First-principles data

the reaction SiI₂OC(CH₃)(CHC(CH₃)(O))* → SiIOC(CH₃)(CHC(CH₃)(O))* + I* on Ni/Si-terminated NiSi(010) (axes b < a < c) was studied in rev-vdW-DF2 (remark: not checked against measurements), where its ΔE_r (each adsorbed species calculated separately) equals -0.78 eV. Within TASK on r2SCAN geometries, 3C-SiC (F-43m) with O on 3.12% of the Si sites (1.5×10²¹ cm⁻³) (periodic array of neutral dopants, at the undoped r2SCAN lattice, site symmetry mm2, no spin-orbit coupling) (remark: not checked against measurements) is found to have a total magnetic moment per dopant of 2 μB, a local magnetization on O of 0.14 μB and a magnetic moment on the atoms neighboring O of 0.85 μB. Within rev-vdW-DF2 with HSE06 band edges, Sc(Cd) in magnesium cadmium telluride (Mg₃CdTe₄) (space group No. 215) (ordered compound, μ_i set to the pure elements) (remark: not checked against measurements) is found to have a formation energy for E_F in the middle of the band gap of -1.12 eV and a defect charge state q (E_F at midgap) of 1 e. Within LDA, antipolar orthorhombic (Pbca) HfO2 with Y on 12.5% of the cation sites and compensating vacancies on 3.12% of the O sites, with the dopants clustered on neighbouring sites (Hf₂₈Y₄O₆₂ supercell, zero stress) (remark: not checked against measurements) is found to have an energy referenced to the polar Pca21 structure of -11.3 meV per formula unit. Within HSE06, silicon substituted for carbon near the interface of SiO₂ with the (11̄00) face of 4H-SiC (4H-SiC region, 1.0 Å from interface no. 2, 4 Si in the site's first coordination shell) (remark: one site in one model) is found to have a total spin magnetic moment (q = 0) of 0.00 μB, a d_min of the Si atom (bond to Si, q = 0) of 2.168 angstrom and an intrinsic atomic orbital (IAO) partial charge of Si in charge state 0 of -0.36 e. Within ωB97M-V//r2SCAN+rVV10, NH₂/Si(100)-(2×1)-Br (one Br bonded to each dimer atom) (molecular adsorption, coverage 0.85 nm⁻²) (remark: not checked against measurements; at best metastable, as a reacted form is lower in r2SCAN+rVV10; a bond of the surface opens) is found to have an adsorption energy E_ads (negative = exothermic) of -1.61 eV. Ti randomly substituted for Ru in Ru (space group No. 194) (concentration of 3.1 per 100 host sites) was studied in PBEsol, where its root mean square deviation (RMSD) of atomic positions from the lattice sites equals 0.02 angstrom and its maximum principal strain across cells, referenced to the volume-matched perfect crystal, with an uncertainty of up to 2 percentage points equals 0.1 %. Within r2SCAN+rVV10, the band of the Hf-N stretch of NH2 bonded to Hf (mixed with the rock of CH3 bonded to N; 2 modes per cell) at the reacting site before the step N-Hf(NH2)(NMe2)2* + NH3 → N-Hf(NH2)2(NMe2)* + HNMe2 (earlier: Hf(NMe2)4 binds at N-H and loses NMe2 as HNMe2, then NH3 replaces the grafted group's NMe2 with NH2, releasing HNMe2) on β-Si3N4(0001) with 6.0 NH2 and 6.0 NH per nm² (1.5 nm² cell) is found to have a mean length of the bonds involved in the stretch of 2.106 angstrom and a longitudinal Cartesian force constant between the bonded atoms of 13.1 eV/Å².